Calculated properties

Formula	Symmetry	System	Functional	Remark	Result
Hf2Zr2CN3	No. 47	-	PBEsol	-	a 3.221 Å; lattice parameter b 4.544 Å; c lattice constant 6.449 Å; calculated density 10.44 g/cc; average nearest-neighbor distance 2.266 Å
CuInSSe	No. 24	uniaxial ε_[001] = -2.25%, ε_⊥ = 0	r2SCAN	-	strain energy per atom 3.207 meV atom⁻¹; uniaxial stress (tension positive) -2.032 GPa
strontium tin oxide (SrSn3O4)	No. 190	at the lattice parameters of BaSn3O4	HSE06	-	calculated minimum vertical band gap 2.648 eV
zinc cadmium gallium oxide (ZnCdGa4O8)	No. 216	-	r2SCAN	-	mean phonon thermal conductivity κ_ph at a temperature of 300 K 10.87 W/mK; κ_l,avg (300 K, no isotope scattering) 10.99 W/mK
intermetallic Ni4Mg3In5	No. 215	at the lattice parameters of Pt4Mg3In5	r2SCAN+rVV10	-	DOS near E_F (about ±0.4 eV) 0.557 states/eV per atom
lead germanide (Pb3Ge5)	No. 25	-	PET-MAD-S 1.6 (machine-learned potential)	-	V/N 30 Å³/atom
lithium lanthanum aluminum oxide (Li2LaAlO4)	No. 121	-	WC	doubtful: it includes the strain energy of another functional's geometry	heat of formation -2.9 eV atom⁻¹
SiBiSe3	No. 148	-	HSE06+D3(BJ)	-	calculated E_gap 1.1 eV